formula  case  functional  remark  ¹⁴N principal hyperfine coupling constant (smallest in magnitude) [MHz]  ¹⁴N principal hyperfine coupling constant (middle by magnitude) [MHz]  ¹⁴N HFC tensor principal value of greatest magnitude [MHz]  core polarisation term of the ¹⁴N isotropic HFCC [MHz]
hexagonal BN  Si(B)-Si(B) complex, at the measured lattice, charge +1, spin 1/2, about C1 symmetry, nucleus: N with 3 B at 1.45 Å, 3.07 Å from the atom with the most spin  HSE06  -  9.75  9.79  19.1  -2.70
wurtzite AlN  V(Al)-Zr(Al) complex, charge +1, spin 3/2, about Cs symmetry, nucleus: N with 2 Al at 1.84 to 1.85 Å and 1 Zr at 1.96 Å, 3.27 Å from the atom with the most spin  HSE06  the ground state is unsure  3.25  3.25  10.0  -2.41